Simulation summary

| formula | symmetry | system | method | remark | result |
|---|---|---|---|---|---|
| Bi$_{2}$Ge$_{3}$O$_{9}$ | #176 | Sb-on-Ge substitution | DFT-HSE06 | - | (+/−) thermodynamic transition level above the valence band edge 2.51 eV; (+/−) thermodynamic transition level below the conduction band edge 2.02 eV |
| Dy(IO3)3 | P21/c | interstitial O | DFT-HSE06 | 4f levels left out | (3+/2+) thermodynamic transition level above the valence band edge 0.19 eV; (3+/2+) thermodynamic transition level below the conduction band edge 4.72 eV; (2+/+) thermodynamic transition level above the valence band edge 1.35 eV; (2+/+) thermodynamic transition level below the conduction band edge 3.55 eV; (+/0) thermodynamic transition level above the valence band edge 1.38 eV; (+/0) thermodynamic transition level below the conduction band edge 3.52 eV |
| ordered Cd$_{0.5}$Zn$_{0.5}$Se | #8 | Li-on-Cd substitution, site 2a at 0 0 0 | DFT-HSE06 | - | (0/−) thermodynamic transition level above the valence band edge 0.06 eV; (0/−) thermodynamic transition level below the conduction band edge 1.79 eV |
| AlSiP | #156 | H in an interstitial position | DD-RSH-CAM | - | (+/−) thermodynamic transition level above the valence band edge 1.29 eV; (+/−) thermodynamic transition level below the conduction band edge 0.44 eV |
| RbZn$_{4}$(BO$_{3}$)$_{3}$ | #13 | vacant Zn site, site 4g at 0.49 0.15 0.12 | DFT-HSE06 | - | (−/2−) thermodynamic transition level above the valence band edge 1.60 eV; (−/2−) thermodynamic transition level below the conduction band edge 3.16 eV |
| sillimanite (Al2SiO5) | Pnma | interstitial Si | DD-RSH-CAM | - | (3−/4−) thermodynamic transition level above the valence band edge 8.68 eV; (3−/4−) thermodynamic transition level below the conduction band edge 0.87 eV |
| Te$_{4}$O$_{9}$ | #148 | vacant Te site, site 18f at 0.02 0.28 0.58 | DD-RSH-CAM | further charges may be stable | (3+/2+) thermodynamic transition level above the valence band edge 0.95 eV; (3+/2+) thermodynamic transition level below the conduction band edge 3.50 eV; (2+/+) thermodynamic transition level above the valence band edge 1.03 eV; (2+/+) thermodynamic transition level below the conduction band edge 3.42 eV; (+/0) thermodynamic transition level above the valence band edge 2.17 eV; (+/0) thermodynamic transition level below the conduction band edge 2.28 eV |
| double perovskite La$_{2}$MgGeO$_{6}$ | - | vacant La site | DFT-HSE06 | - | (+/0) thermodynamic transition level above the valence band edge 0.97 eV; (+/0) thermodynamic transition level below the conduction band edge 5.03 eV; (2−/3−) thermodynamic transition level above the valence band edge 1.17 eV; (2−/3−) thermodynamic transition level below the conduction band edge 4.83 eV |
| monoclinic Ga2S3 | Cc | Zn on Ga's site, site 4a at 0.16 0.4 0.49 | DFT-HSE06 | further charges may be stable | (0/−) thermodynamic transition level above the valence band edge 0.61 eV; (0/−) thermodynamic transition level below the conduction band edge 2.34 eV |
| TmPtSb | F-43m | Se on Sb's site | DFT-HSE06 | 4f levels left out | (+/0) thermodynamic transition level above the valence band edge 0.61 eV; (+/0) thermodynamic transition level below the conduction band edge 0.00 eV |
| YBi(PO4)2 | I-4m2 | interstitial Bi | r²SCAN with HSE06 band edges | further charges may be stable | (0/−) thermodynamic transition level above the valence band edge 4.07 eV; (0/−) thermodynamic transition level below the conduction band edge 2.17 eV; (−/2−) thermodynamic transition level above the valence band edge 5.07 eV; (−/2−) thermodynamic transition level below the conduction band edge 1.18 eV; (2−/3−) thermodynamic transition level above the valence band edge 5.15 eV; (2−/3−) thermodynamic transition level below the conduction band edge 1.09 eV |
| BaAgSeF | #129 | Nd-on-Ag substitution | DD-RSH-CAM | further charges may be stable; 4f levels left out | (2+/+) thermodynamic transition level above the valence band edge 2.53 eV; (2+/+) thermodynamic transition level below the conduction band edge 0.48 eV; (+/0) thermodynamic transition level above the valence band edge 2.67 eV; (+/0) thermodynamic transition level below the conduction band edge 0.35 eV |
| m-ZrO$_{2}$ | - | Cl–N complex (Cl$_\text{O}$–N$_\text{O}$) | PBE0 | at or just beyond a band edge in HSE06 | (−/2−) thermodynamic transition level above the valence band edge 5.63 eV; (−/2−) thermodynamic transition level below the conduction band edge 0.34 eV |
| SrTiO$_{3}$ | #74 | H in an interstitial position | r²SCAN with HSE06 band edges | By its imaginary polar vibration the perfect crystal would distort at 0 K, and these numbers are for the undistorted form | (+/0) thermodynamic transition level above the valence band edge 3.38 eV; (+/0) thermodynamic transition level below the conduction band edge 0.00 eV |
| YB3O6 | Ibam | V on Y's site | DFT-HSE06 | - | (+/0) thermodynamic transition level above the valence band edge 0.83 eV; (+/0) thermodynamic transition level below the conduction band edge 6.10 eV; (0/−) thermodynamic transition level above the valence band edge 3.33 eV; (0/−) thermodynamic transition level below the conduction band edge 3.60 eV |
| β-Zn$_{2}$P$_{2}$O$_{7}$ | - | S-on-O substitution, site 8j at 0.22 0.15 0.22 | DD-RSH-CAM | - | (2+/0) thermodynamic transition level above the valence band edge 2.96 eV; (2+/0) thermodynamic transition level below the conduction band edge 5.29 eV; (0/2−) thermodynamic transition level above the valence band edge 6.77 eV; (0/2−) thermodynamic transition level below the conduction band edge 1.48 eV |
| MgBe2Te3 | Cc | I on Te's site, site 4a at 0.36 0.4 0.1 | r²SCAN+rVV10 with HSE06 band edges | - | (+/0) thermodynamic transition level above the valence band edge 2.33 eV; (+/0) thermodynamic transition level below the conduction band edge 0.43 eV; (0/−) thermodynamic transition level above the valence band edge 2.46 eV; (0/−) thermodynamic transition level below the conduction band edge 0.30 eV |
| SrLaMgTaO$_{6}$ | #7 | vacant O site, site 2a at 0.0 0.48 0.79 | DD-RSH-CAM | - | (2+/+) thermodynamic transition level above the valence band edge 4.41 eV; (2+/+) thermodynamic transition level below the conduction band edge 2.78 eV; (+/0) thermodynamic transition level above the valence band edge 5.17 eV; (+/0) thermodynamic transition level below the conduction band edge 2.01 eV; (0/−) thermodynamic transition level above the valence band edge 5.92 eV; (0/−) thermodynamic transition level below the conduction band edge 1.26 eV |
| wurtzite GaN | #186 | C–Si complex (C$_\text{Ga}$–Si$_\text{Ga}$) | DFT-r2SCAN | at or just beyond a band edge in HSE06 | (+/0) thermodynamic transition level above the valence band edge 2.73 eV |
| rhombohedral Sb2Te3 | R-3m | Sb vacancy | r²SCAN+rVV10 with HSE06 band edges | - | (0/−) thermodynamic transition level above the valence band edge 0.00 eV; (0/−) thermodynamic transition level below the conduction band edge 0.43 eV; (−/2−) thermodynamic transition level above the valence band edge 0.00 eV; (−/2−) thermodynamic transition level below the conduction band edge 0.43 eV; (2−/3−) thermodynamic transition level above the valence band edge 0.01 eV; (2−/3−) thermodynamic transition level below the conduction band edge 0.43 eV |
| Sr$_{3}$Ga$_{2}$P$_{4}$ | #15 | Fe-on-Ga substitution | DFT-HSE06 | - | (0/−) thermodynamic transition level above the valence band edge 0.66 eV; (0/−) thermodynamic transition level below the conduction band edge 1.11 eV |
| 2H epsilon-GaSe | - | I-on-Se substitution, site 2g at 0 0 0.35 | r²SCAN+rVV10 with HSE06 band edges | - | (+/0) thermodynamic transition level above the valence band edge 1.27 eV; (+/0) thermodynamic transition level below the conduction band edge 0.58 eV; (0/−) thermodynamic transition level above the valence band edge 1.31 eV; (0/−) thermodynamic transition level below the conduction band edge 0.53 eV |
| MgMoN$_{2}$ | #194 | Mo interstitial | r²SCAN with HSE06 band edges | - | (+/0) thermodynamic transition level above the valence band edge 0.65 eV; (+/0) thermodynamic transition level below the conduction band edge 0.60 eV |
| In$_{2}$GeS$_{4}$ | #62 | S-on-In antisite defect, site 4c at 0.07 0.25 0.1 | r²SCAN with HSE06 band edges | further charges may be stable | (+/−) thermodynamic transition level above the valence band edge 0.53 eV; (+/−) thermodynamic transition level below the conduction band edge 0.77 eV |
| HfSiO$_{4}$ | #141 | vacant Si site | PBE0 | v_Si(-4) may not be converged; v_Si can rearrange into a lower defect | (−/4−) thermodynamic transition level above the valence band edge 3.44 eV |
| HgCd$_{2}$S$_{3}$ | #36 | vacant S site, site 4a at 0 0.17 0.62 | DFT-HSE06 | further charges may be stable | (2+/0) thermodynamic transition level above the valence band edge 1.00 eV; (2+/0) thermodynamic transition level below the conduction band edge 0.61 eV |
| Sc$_{3}$In$_{3}$ZrSe$_{8}$ | #166 | N-on-Se substitution, site 18h at 0.17 0.83 0.57 | DFT-HSE06 | - | (0/−) thermodynamic transition level above the valence band edge 0.00 eV; (0/−) thermodynamic transition level below the conduction band edge 0.29 eV |
| ordered Mg$_{0.5}$Zn$_{0.5}$Se | #8 | Al-on-Zn substitution, site 2a at 0.75 0 0.25 | DFT-HSE06 | - | (+/0) thermodynamic transition level above the valence band edge 2.96 eV; (+/0) thermodynamic transition level below the conduction band edge 0.04 eV |
| SrBiS2F | P4/nmm | Bi on Sr's site | DFT-HSE06 | further charges may be stable; By its imaginary polar vibration the perfect crystal would distort at 0 K, and these numbers are for the undistorted form | (+/0) thermodynamic transition level above the valence band edge 1.22 eV; (+/0) thermodynamic transition level below the conduction band edge 0.00 eV |
| SrSiN$_{2}$ | #14 | Li-on-Sr substitution | r²SCAN with HSE06 band edges | further charges may be stable | (0/−) thermodynamic transition level above the valence band edge 0.50 eV; (0/−) thermodynamic transition level below the conduction band edge 3.58 eV |
| rutile SnO$_{2}$ | #136 | Ga–Ta complex (Ga$_\text{Sn}$–Ta$_\text{Sn}$) | DFT-HSE06 | - | (+/0) thermodynamic transition level above the valence band edge 0.34 eV; (+/0) thermodynamic transition level below the conduction band edge 2.50 eV |
| CsSeCN | #62 | vacant C site | DFT-HSE06 | - | (+/0) thermodynamic transition level above the valence band edge 0.78 eV; (+/0) thermodynamic transition level below the conduction band edge 4.15 eV; (0/−) thermodynamic transition level above the valence band edge 3.10 eV; (0/−) thermodynamic transition level below the conduction band edge 1.83 eV; (−/2−) thermodynamic transition level above the valence band edge 3.95 eV; (−/2−) thermodynamic transition level below the conduction band edge 0.98 eV |